a-SiO2 terminated by OH at an areal density of 4.1 nm⁻², band of the antisymmetric deformation of CH3 bonded to Si (6 modes per cell) at the reacting site after the step O-H* + SiMe3Cl → O-SiMe3* + HCl, slab model with a cell area of 1.5 nm²; r2SCAN+rVV10 (remark: such values missed their lab check in r2SCAN+rVV10; one small patch, and a learned potential made the glass; the product may have lower forms); harmonic wavenumber of the band's lowest mode 1432 cm-1; harmonic wavenumber of the band's highest mode 1471 cm-1; harmonic wavenumber (as seen by a field normal to the surface) 1452 cm-1; harmonic wavenumber (as seen by a field parallel to the surface) 1459 cm-1
(110)-oriented silicon with hydrogen surface termination outside the reaction site, band of the bend of SiH bonded to three Si (6 modes per cell) at the reacting site after the step AsH3(g) → AsH2* + H* (at two bonded surface atoms (bare Si and bare Si)), slab model with a cell area of 1.3 nm²; r2SCAN+rVV10 (remark: the product may have lower forms); harmonic wavenumber of the band's lowest mode 610 cm-1; harmonic wavenumber of the band's highest mode 654 cm-1
β-Si3N4(10-10) covered with NH2 (4.5 nm⁻²) and NH (4.5 nm⁻²), band of the symmetric N-H stretch of hydrogen-bonded NH2 bonded to Si (6 modes per cell), slab model with a cell area of 1.3 nm²; r2SCAN+rVV10 (remark: such values missed their lab check in r2SCAN+rVV10); harmonic wavenumber of the band's lowest mode 3420 cm-1; harmonic wavenumber of the band's highest mode 3432 cm-1